First-principles data

r2SCAN molecular dynamics run on α-quartz SiO2(0001) with 9.7 geminal silanols per nm², F-substituted at 9.7 OH sites per nm², one impact of a neutral 25 eV Ar atom, incident along the surface normal, aim point 0.1 Å from the topmost Si, trajectory 0.91 Å from F (1.3 Å above the top) and 0.10 Å from a top Si, T = 0 K, depth measured down from the topmost host atom (negative above) (remark: one trajectory, not a mean) finished: depth of the projectile (at 63.9 fs) = -1.33 Å, depth of the projectile (at 127.5 fs) = -1.94 Å, depth of the projectile (at 210.1 fs) = -2.93 Å, depth of the projectile (at 251.5 fs) = -3.43 Å, depth of the projectile (at 334.7 fs) = -4.47 Å
r2SCAN molecular dynamics run on m-HfO2(-111) fluorinated to 18.3 F atoms/nm², one impact of a neutral 25 eV He atom, normal incidence, impact parameters 1.14 Å to F (1.0 Å above the surface) and 1.30 Å to Hf (0.5 Å below), slab at 0 K, depth measured from the topmost host atom, positive inward (remark: the slab is thin for this impact; one trajectory, not a mean) finished: depth of the projectile (at 12.3 fs) = 0.26 Å, depth of the projectile (at 14.4 fs) = 0.84 Å, depth of the projectile (at 34.6 fs) = 4.47 Å, depth of the projectile (at 43.3 fs) = 5.88 Å, depth of the projectile (at 107.4 fs) = 5.94 Å, depth of the projectile (at 182.8 fs) = 4.82 Å
r2SCAN molecular dynamics run on bare TiN(100), one impact of a neutral 50 eV Ar atom, incident at 30° from the normal, on a line that passes 0.06 Å from N at the top and 1.98 Å from Ti 0.2 Å below the top, slab at 0 K, depths below the host's highest atom, negative above it (remark: one trajectory, not a mean) finished: depth of the projectile (at 26.3 fs) = -0.81 Å, depth of the projectile (at 27.5 fs) = -0.71 Å, depth of the projectile (at 62.8 fs) = 0.10 Å, depth of the projectile (at 150.7 fs) = -0.87 Å, depth of the projectile (at 193.5 fs) = -2.76 Å, depth of the projectile (at 219.7 fs) = -4.05 Å
r2SCAN molecular dynamics run on H-terminated Si(100)-(2×1) (one H per dimer atom), one impact of a neutral 25 eV Kr atom, incident along the surface normal, aim point 0.1 Å from the topmost Si, trajectory 0.58 Å from H (1.4 Å above the top) and 0.10 Å from a top Si, T = 0 K, depth measured down from the topmost host atom (negative above) (remark: one trajectory, not a mean) finished: depth of the projectile (at 1.3 fs) = -4.45 Å, depth of the projectile (at 9.8 fs) = -3.80 Å, depth of the projectile (at 18.5 fs) = -3.15 Å, depth of the projectile (at 26.9 fs) = -2.53 Å, depth of the projectile (at 36.6 fs) = -1.87 Å, depth of the projectile (at 46.7 fs) = -1.27 Å